Simulation summary

Task: estimate the HSE06-D3(BJ)//r2SCAN+rVV10 result for the reaction HfCpCl3 → Hf(C5H5)Cl2* + Cl* (with one of the surface's OH pulled off it and onto the Hf, so that the unit has no bond to the surface; HfCpCl3 = trichloro(cyclopentadienyl)hafnium) on Cu native-oxide surrogate, Cu₂O(100) with 5.6 bridging OH per square nanometer (lateral cell area: 1.43 nm²) (remark: not checked against measurements; a product has no bond to the surface, and might desorb).
Answer: ΔE_rxn (separated reactants → adsorbed products) -1.58 eV

Q: What does optB88-vdW//r2SCAN+rVV10 give for the reaction HfCl4 → HfCl3* + Cl* at a full inhibitor layer of aniline (bound by aniline → C6H6N* + ½ H2; 4.5 per nm²) on bare TiN(100) (1.78 nm² cell) (remark: not checked against measurements; other bonds change too; the inhibitors move aside, over an unknown barrier)?
A: The ΔE_rxn (separated reactants → adsorbed products) is -1.01 eV.

Q: What does rev-vdW-DF2 give for the conversion of adsorbed CH₂CO and adsorbed oxygen into adsorbed CHCO and adsorbed OH on Ru(10-15) (remark: not checked against measurements)?
A: The ΔE of reaction with adsorbates at infinite separation is 0.04 eV.

Task: estimate the optB88-vdW//rev-vdW-DF2 result for the reaction Cu(P(CH3)3)(acac)* + O* → Cu(CH3C(O)CHC(CH2)O)(P(CH3)3)* + OH* on Cu(111) (acac: acetylacetonate) (remark: this method puts whole depositions too far uphill).
Answer: ΔE of reaction with adsorbates at infinite separation -0.15 eV

Q: What does r2SCAN on r2SCAN+rVV10 geometries give for the reaction Si-CH3 + HCl → Si-Cl + CH4 of one molecule with one Si-CH3 bond in Si₂₂C₂₂O₃₃H₆₆ model of organosilicate glass (SiCOH) with a methyl-to-silicon ratio of 1 (lowest located in a site search for this bond type) (remark: the same calculation in r2SCAN+rVV10 missed its lab check on reaction energies; the glass is a bond-switching model)?
A: The reaction energy ΔE (from the isolated molecule and bare glass, byproduct released as gas, negative if favorable) is -1.25 eV.

Task: estimate the optB88-vdW//r2SCAN+rVV10 result for the reaction Mo(CO)6 → Mo(CO)5* + CO on F/NH-terminated amorphous Si₃N₄ (4.3 F nm⁻², 4.3 NH nm⁻²) (lateral cell area: 1.16 nm²) (remark: not checked against measurements; its edge-sharing tetrahedra may be unusually reactive; one patch of a glass that a learned potential made; the slab has a lower form).
Answer: ΔE_rxn (separated reactants → adsorbed products) -0.03 eV, ΔE_rxn (separated reactants → separated products) 0.27 eV and by-product desorption energy 0.31 eV

Task: estimate the RPBE//rev-vdW-DF2 result for the reaction Me-amd* → CH3NC(CH3)NCH2* + H* on Ni(111) (Me-amd: N,N'-dimethylacetamidinate) (remark: not checked against measurements).
Answer: ΔE of reaction with adsorbates at infinite separation -0.04 eV

Task: estimate the rev-vdW-DF2 result for the reaction NH* + O* → OH* + N* on Sc/Si-terminated ScSi(010) (axes c < a < b) (remark: not checked against measurements; the program warned about an electronic state).
Answer: ΔE of reaction with adsorbates at infinite separation 0.22 eV

Task: estimate the optB88-vdW//rev-vdW-DF2 result for the reaction cyclo[CH2CH2CHCHCH]* → CpH* + H* on Si-terminated tetragonal MoSi2(112) (remark: not checked against measurements; the surface itself rearranges).
Answer: ΔE of reaction with adsorbates at infinite separation -0.26 eV

Task: estimate the rev-vdW-DF2 result for CH₃CH(CH₃)O ligand loss from Al(CH₃CH(CH₃)O)Cl* to give AlCl* and CH₃CH(CH₃)O* on the Al-terminated γ-TiAl(110) surface (remark: this method puts whole depositions too far uphill).
Answer: ΔE of reaction with adsorbates at infinite separation 0.37 eV

Task: estimate the rev-vdW-DF2 on r2SCAN+rVV10 geometries result for the reaction P-O + H2 → P-H + H-O of one molecule with one P-O bond in Si₃₂P₄O₇₄ supercell representing PSG with Si/P = 8 (one reaction site chosen for a low transition state: 1.58 Å bond, attacked P 4-fold coordinated by O, leaving O linked to 1 P and 1 Si at 143° from the bond) (remark: the same calculation in r2SCAN+rVV10 missed its lab check on reaction energies; the glass is a bond-switching model).
Answer: energy of the product minus that of the free molecule plus the empty glass -0.06 eV

Task: estimate the RPBE//rev-vdW-DF2 result for the dissociation of adsorbed HN(CH₃)₂ into adsorbed N(CH₃)₂ and H on Ir(111) (remark: not checked against measurements).
Answer: ΔE of reaction with adsorbates at infinite separation 0.54 eV

Task: estimate the r2SCAN+rVV10//rev-vdW-DF2 result for the elementary step HN(CH₃)₂* → N(CH₃)₂* + H* at the Co/Si-terminated (100) surface of CoSi (remark: not checked against measurements; the slab's lower magnetic state isn't used).
Answer: ΔE of reaction with adsorbates at infinite separation 0.14 eV

Task: estimate the r2SCAN+rVV10 result for the reaction O-SiMe2(NMe2)* + O3 → O-SiMe(NMe2)(CH2-OOOH)* (oxidant's insertion; following O-H* + SiMe2(NMe2)2 → O-SiMe2(NMe2)* + HNMe2; the grafted Si is bonded to one O of the surface) on hydroxylated (101) surface of α-cristobalite SiO₂, 4.9 OH nm⁻², all single silanols (1.63 nm² slab cell) (remark: not checked against measurements).
Answer: reaction energy from separated reactants to product -1.72 eV and best-site reaction energy, separated reactants to product (best of the sites found) -2.06 eV

Task: estimate the r2SCAN+rVV10//rev-vdW-DF2 result for the surface reaction Ta(NH₃)Br₅(a) → Ta(NH₂)Br₅(a) + H(a) on the N termination of ε-TaN(10-11) (remark: this method puts whole depositions too far uphill).
Answer: ΔE of reaction with adsorbates at infinite separation -1.52 eV

Task: estimate the HSE06-D3(BJ)//r2SCAN+rVV10 result for the reaction SiH2Cl* + H* → SiH2* + HCl(g) (elimination from an adsorbed fragment; the group's Cl leaves with the other site's H) at two bonded surface atoms (Ge-SiH2Cl and Ge-H) on otherwise H-covered Ge(110) (1.36 nm² cell) (remark: not checked against measurements).
Answer: ΔE_r at the best site identified, products at infinite separation 2.47 eV

Task: estimate the rev-vdW-DF2 result for the elementary step NH₂N* → NHN* + H* at the Hf/N-terminated (100) surface of HfN (remark: not checked against measurements; the program warned about an electronic state).
Answer: ΔE of reaction with adsorbates at infinite separation -0.54 eV

Task: estimate the HSE06-D3(BJ)//r2SCAN+rVV10 result for the etch step (*Ge)SiF3 + F(g) → *Ge• + SiF4(g) (F• breaking the last Si-Ge back bond, from the Si side; once the site has reacted with 2 F2; Ge in place of two of the site's Si neighbours) on Si(100)(2×1)-F, one F atop each dimer atom (lateral cell area of 1.18 nm²) (remark: not checked against measurements; other bonds change too).
Answer: ΔE_rxn (separated reactants → separated products) -4.25 eV, final-state energy before desorption, relative to the separated reactants -4.68 eV and E_des of the gaseous product 0.43 eV

Task: estimate the RPBE//rev-vdW-DF2 result for cleavage of oxygen from surface-bound CFCCHC(CF₂)O, with CF₂CCHCCF and O both staying adsorbed, on θ-CuAl₂(001) terminated by aluminum (remark: not checked against measurements).
Answer: ΔE of reaction with adsorbates at infinite separation -1.14 eV

Q: What does r2SCAN+rVV10//rev-vdW-DF2 give for the reaction NH3* + O* → NH2* + OH* on Al/Ir-terminated IrAl(110) (remark: not checked against measurements)?
A: The ΔE of reaction with adsorbates at infinite separation is 0.19 eV.

Task: estimate the optB88-vdW//r2SCAN+rVV10 result for the reaction MoCl5 → MoCl4* + Cl* at a full inhibitor layer of methanesulfonic acid (bound by MeSO3H → CH3SO3* + ½ H2; 5.9 per nm²), less one molecule per cell, on bare Mo(110) surface (lateral cell area: 1.54 nm²) (remark: not checked against measurements; the reference layer relaxed to a lower form).
Answer: ΔE_rxn (separated reactants → adsorbed products) -1.13 eV

Task: estimate the rev-vdW-DF2//r2SCAN+rVV10 result for the reaction O-[C10H23Si]* + MoCl5 → O-MoCl4* + [C10H23Si]Cl at a full inhibitor layer of (dimethylamino)dimethyl(octyl)silane (bound by SiMe2(nOct)(NMe2) + H* → SiC10H23* + C2H7N; 2.7 per nm²), less one molecule per cell, on amorphous Al₂O₃ surface with an OH density of 7.2 nm⁻² (lateral cell area: 1.11 nm²) (remark: not checked against measurements; energies may be too low, as the slab itself rearranged; one patch of a glass that a learned potential made; the separated products may be too high; the slab has a lower form).
Answer: ΔE_rxn (separated reactants → separated products) -0.35 eV

Q: What does HSE06-D3(BJ)//r2SCAN+rVV10 with a ωB97M-V cluster correction give for the etch step H(g) → H (on its neighbour Si), with the surface's Ge-Si parted (the first reaction of H• near the Ge-Si dimer bond of (*Si)2(*SiCl)GeCl) on Si₀.₅Ge₀.₅(100)-(2×1) with its dimer atoms each bearing one Cl (initial first coordination shell of one Si: Cl at 2.04 Å and Ge at 2.38, 2.39, 2.46 Å, in-plane cell area 1.22 nm²) (remark: not checked against measurements; its electronic state is in doubt; one random arrangement of the alloy)?
A: The reaction energy relative to the separated reactants is -1.15 eV.

Q: What does rev-vdW-DF2 give for the reaction Al(C2H5)2Br* → Al(C2H5)2* + Br* on Al/Sc-terminated Al3Sc(111) (remark: this method puts whole depositions too far uphill)?
A: The ΔE of reaction with adsorbates at infinite separation is -0.16 eV.